DFT results

1. C₅H₅N₅O₂ in P-1, no. 2: r2SCAN+rVV10 electrons per atom (filled shells, N 2p) 2.8, band centre from the valence band top (filled shells, N 2p) -6.20 eV
2. Sr2GaBr in P21/m: r2SCAN+rVV10 absorption of a small sphere in water (400 to 700 nm) 27 μm²/μm³, absorption of a small sphere in water (700 to 1350 nm) 6.3 μm²/μm³